First-principles data

r²SCAN+rVV10 run on Ge(111), with one H on each top Ge atom, etch step (*Ge)SiH3 + HCl(g) → *GeH + SiH3Cl(g) (HCl breaking the last Si-Ge back bond), 1.25 nm² cell finished: change in the cell's outward dipole (at the transition state, from the surface before the step) = -0.43 e Å, Hirshfeld charge of the reacting Ge atom (at the transition state) = 0.07 e, Hirshfeld charge of the reacting Si atom (at the transition state) = 0.28 e, Hirshfeld charge of the reacting Cl atom (at the transition state) = -0.27 e, Hirshfeld charge of the reacting H atom (at the transition state) = -0.03 e, change in the cell's outward dipole (after the step, with any gaseous product gone, from the surface before the step) = -0.01 e Å
r²SCAN+rVV10 run on diamond(100)-(2×1), with one H on each dimer atom, etch step (*C)2(*CH)CH + HF(g) + HF(g) → (*C)2(*CH)CF + HF(g) + H2(g) (HF replacing H, with a second HF as the proton's relay), 1.01 nm² cell (remark: the saddle may be that of another motion) finished: change in the cell's outward dipole (at the transition state, from the surface before the step) = -1.43 e Å
r²SCAN+rVV10 run on hydroxylated α-cristobalite SiO2(101) (4.9 OH/nm², single silanols), etch step (*CH2)2(*O)SiF + HF(g) + H2O(g) → (*CH2)2SiF2 + *OH + H2O(g) (HF breaking the Si-O back bond, with H2O as the proton's relay; CH2 in place of two of the site's O neighbours), computational cell spanning 1.63 nm² in the surface plane finished: change in the cell's outward dipole (after the step, with any gaseous product gone, from the surface before the step) = -0.08 e Å
r²SCAN+rVV10 run on otherwise H-terminated 4H-SiC(11-20), reaction CH3* + H* → CH2* + H2(g) (elimination from an adsorbed fragment; the group's H leaves with the other site's H) at two bonded surface atoms (Si-CH3 and C-H), calculated in a cell of 1.07 square nanometers (remark: the path's product lies well above the lowest) finished: change in the cell's outward dipole (after the step, with any gaseous product gone, from the surface before the step) = -0.03 e Å